Calculated properties

r²SCAN predicts that the AgLaPb(11-20) surface [P63mc] (slab thickness = 9.7 Å) has a workfunction of 3.43 eV.